Computed values

formula, symmetry, case, functional, remark, highest optical phonon frequency at Γ [cm^-1]
Fe6AlGe, P4/mmm, -, PET-OMat-S (machine-learned potential), without LO-TO splitting, 340
CdAs2PbO6, "R3, #146", -, DFT (PBEsol), without LO-TO splitting, 721
D022 niobium trialuminide, "I4/mmm, #139", -1.5% [100] uniaxial strain, WC, without LO-TO splitting, 372
Mg2Hg3SeTe4, "R3m, #160", -, MACE-MPA-0 (machine-learned potential), without LO-TO splitting, 245
Re2MoS4Se2, "P-6m2, #187", -, r2SCAN+D3(BJ), doubtful; without LO-TO splitting, 383
CdPbS2, P4/mmm, -, HSEsol, without LO-TO splitting, 184
CoSn2, I4/mcm, +3% uniaxial strain along [110], CHGNet 0.3.0 (machine-learned potential), without LO-TO splitting, 127
niobium gallium carbide MAX phase, "P63/mmc, #194", -, HSE06 hybrid DFT, without LO-TO splitting, 662